Computed values

baddeleyite (ZrO$_2$), vanadium substitutional on zirconium, charge -2, spin 3/2, about C1 symmetry, nucleus: Zr with 7 O at 2.03 to 2.28 Å, 3.14 Å from the atom with the most spin | r2SCAN on HSE06 geometries (remark: hardly checked against measurements for such a metal; the isotropic part is numerically unsure by about 3 MHz; the isotropic part lacks core polarization; in a test radical the isotropic part was over 25% off the all-electron value) | isotropic ⁹¹Zr hyperfine coupling a -1.12 MHz